We ran PBEsol+D3 on Bi substituting for Se in CuAlSeTe (I212121) (1 in 8) and found that its calculated widest gap near the Fermi level is 0.483 eV and its calculated gap between filled and empty levels is 0.000 eV.